Computed values

PtRh6Ru2 (C2/m, No. 12) by r2SCAN → permittivity at 633 nm (ε1) -36, permittivity at 633 nm (ε2) 37
Sn2AgLa (Cmcm, No. 63) by r2SCAN → field gradient Vzz (La) 1.36 ×10²¹ V/m², field gradient's asymmetry (La) 0.60, quadrupole coupling size (La) 6.78 MHz, highest NQR line (La) 1.40 MHz, field gradient Vzz (Ag) 2.24 ×10²¹ V/m², field gradient's asymmetry (Ag) 0.39
SnIn3I5 (C2/c, No. 15) by r2SCAN+rVV10 → electrons per atom (filled shells, I 5p) 5.2, band centre from the valence band top (filled shells, I 5p) -2.14 eV
o-Cu5CsS3 by r2SCAN shifted to the HSE06 gap → refractive index at long wavelengths 2.75, electronic permittivity 7.59, refractive index at 589 nm 3.26, birefringence at long wavelengths 0.319, birefringence at 589 nm 0.871, onset of direct absorption at 1 per μm 1.75 eV
V2Co3Ir3 (Pmmm) by r2SCAN → net moment 0.00 μB per atom
MnLi5Br8 (Cmmm, No. 65) by r2SCAN+U → mean electron mass 4.50 electron masses
PtEuGe3 (I4mm, No. 107) by r2SCAN → states at Fermi level with spin-orbit coupling 0.42 per eV per atom
CaCu4ZnGa2 (R-3m) by r2SCAN → unscreened plasma energy of free electrons 6.59 eV, least unscreened plasma energy over polarisations 4.54 eV, lowest plasmon 13.05 eV, plasmonic quality −ε1/ε2 at 633 nm 1.3, sunlight absorbed by an opaque piece 26 %, daylight through a 10 nm film 37 %